[r²SCAN] ZnO (zinc oxide) in P63mc, wurtzite, (11-22)[11-2-3] shear, all other stress components relaxed: bond distance r_Zn–O (bond with the largest elongation, shear strain 15.9%) = 2.004 Å, bond distance r_Zn–O (bond with the largest elongation, shear strain 17.5%) = 2.013 Å, bond distance r_Zn–O (bond with the largest elongation, shear strain 18.4%) = 2.021 Å, bond distance r_Zn–O (bond with the largest elongation, shear strain 19.2%) = 2.037 Å, bond distance r_Zn–O (bond with the largest elongation, shear strain 21%) = 2.206 Å